Calculated properties

Calculations on EuNi₃ in R-3m, rhombohedral with DFT-PBEsol yield an elastic modulus C12 of 64.37 GPa, an elastic modulus C13 of 31.11 GPa, an elastic modulus C33 of 134.3 GPa, an elastic modulus C44 of 17.51 GPa, a largest local spin magnetic moment μ_spin of 6.596 μB and a Hill-averaged Poisson ratio of 0.296.
Calculations on Au2Ag3 in R-3m with DFT-r2SCAN yield a heat of formation of -0.05 eV atom⁻¹.
Calculations on chalcopyrite silver gallium telluride with DFT-PBEsol (remark: doubtful: the gap is so narrow that the bands may be inverted) yield a me* of 0.03 m₀.
Calculations on Sn₃C in P6₃mc, hexagonal with DFT (LDA) yield a D(E) averaged from about 0.2 eV below to about 0.2 eV above EF of 0.483 states/eV per atom.
With DFT-HSE06, we obtain for KIn₄I₅ in I4/m, tetragonal (remark: doubtful: it includes the strain energy of another functional's geometry) a heat of formation of -0.80 eV atom⁻¹.
Calculations on ordered Si₀.₅Sn₀.₅O₂ in P2₁/c, monoclinic with DFT-r2SCAN yield a mass density of 5.977 g/cc, an average nearest-neighbour interatomic distance of 1.816 Å, an a of 5.264 Å, a lattice constant b of 4.535 Å, a unit-cell edge length c of 5.279 Å and a β (conventional cell) of 111.7 degrees.
With DFT-r2SCAN, we obtain for ordered In₀.₅Al₀.₅Se in R3m, rhombohedral a Hill-averaged shear modulus GH of 28.50 GPa, a VRH-averaged elastic modulus E of 71.71 GPa, an elastic modulus C11 of 94.94 GPa, an elastic modulus C12 of 32.92 GPa, an elastic modulus C13 of 24.64 GPa and an elastic modulus C33 of 91.26 GPa.
Calculations on Cu2MgGeTe4 in I-42m with PET-OMat-S+D3(BJ) (machine-learned potential) yield a lowest optical-branch frequency at the BZ center (negative for an imaginary mode) of 37.97 cm⁻¹, a directionally averaged lattice thermal conductivity κL at 300 K of 3.681 W/(m K), a κL (⊥ c, 300 K) of 4.092 W/(m K), a lattice thermal conductivity parallel to c (300 K) of 2.858 W/(m K) and an orientation-averaged phonon thermal conductivity at 300 K for isotopically pure material of 3.735 W/(m K).
With DFT-HSE06, we obtain for wurtzite CdS in P63mc (+1.5% uniaxial strain along [1-100], other dimensions held) a calculated band gap Eg of 1.93 eV. In experiments on unstrained CdS (P63mc), the band gap is 2.4 eV (bulk).
With M08-HX, we obtain for Pb3Hf2ZrO9 in P3m1 a calculated direct gap Eg,dir of 6.861 eV.
With DFT-r2SCAN, we obtain for ordered In₀.₈Al₀.₂As₀.₈Sb₀.₂ in R3m, rhombohedral (remark: doubtful: two programs disagree under PBEsol) a lattice thermal conductivity parallel to c (300 K) of 8.264 W/(m K).
Calculations on In₂Ga₂NSb₃ in P3m1, trigonal with DFT-r2SCAN (remark: without LO-TO splitting) yield a highest optical phonon frequency at Γ of 508 cm⁻¹.